Calculated properties

## LiHf3AlC4 (space group R3m)
DFT-r2SCAN results
r2SCAN square-wire resistivity ρ (w = 8 nm, T = 300 K): 85.1 uOhm cm

## CoNi3Be4 (space group Im-3m)
DFT-r2SCAN results
r2SCAN square-wire resistivity ρ (w = 8 nm, T = 300 K): 26.6 uOhm cm

## La2NbIr3Be12 (space group P6/mmm)
DFT-r2SCAN results
r2SCAN square-wire resistivity ρ (w = 8 nm, T = 300 K): 18.9 uOhm cm

## actinium dihydride (AcH2) (space group Fm-3m)
DFT-r2SCAN results
r2SCAN square-wire resistivity ρ (w = 8 nm, T = 300 K): 38.5 uOhm cm

## Ti5C4H (space group I4/m)
DFT-r2SCAN results
r2SCAN square-wire resistivity ρ (w = 8 nm, T = 300 K): 39.3 uOhm cm

## Mg10N (space group P-3m1)
DFT-r2SCAN results
r2SCAN square-wire resistivity ρ (w = 8 nm, T = 300 K): 16.3 uOhm cm

## Sc2HfTaOs4 (space group P4/mmm)
DFT-r2SCAN results
r2SCAN square-wire resistivity ρ (w = 8 nm, T = 300 K): 19.9 uOhm cm

## Dy3Ga2Sn3 (space group P-62m)
DFT-r2SCAN results
r2SCAN square-wire resistivity ρ (w = 8 nm, T = 300 K): 37.9 uOhm cm

## Ti8C6N (space group Fm-3m)
DFT-r2SCAN results
r2SCAN square-wire resistivity ρ (w = 8 nm, T = 300 K): 49.2 uOhm cm

## SmNiB3C (space group I-42m)
DFT-r2SCAN results
r2SCAN square-wire resistivity ρ (w = 8 nm, T = 300 K): 53.9 uOhm cm

## Ca4ZnGa3 (space group Pmm2)
DFT-r2SCAN results
r2SCAN square-wire resistivity ρ (w = 8 nm, T = 300 K): 35.9 uOhm cm

## Sc3Mg7N2 (space group P-3m1)
DFT-r2SCAN results
r2SCAN square-wire resistivity ρ (w = 8 nm, T = 300 K): 21.6 uOhm cm
density × phonon-limited electrical resistivity at 300 K: 36.0 μΩ cm g/cm³

## Ca2Ni9Ga8 (space group R-3m)
DFT-r2SCAN results
r2SCAN square-wire resistivity ρ (w = 8 nm, T = 300 K): 14.1 uOhm cm

## YTe2S (space group Cmcm)
DFT-r2SCAN results
r2SCAN square-wire resistivity ρ (w = 8 nm, T = 300 K): 25.9 uOhm cm

## Au2SnSb (space group P4/mmm)
DFT-r2SCAN results
r2SCAN square-wire resistivity ρ (w = 8 nm, T = 300 K): 17.2 uOhm cm

## Sc2O (space group I41/amd)
DFT-r2SCAN results
r2SCAN square-wire resistivity ρ (w = 8 nm, T = 300 K): 55.6 uOhm cm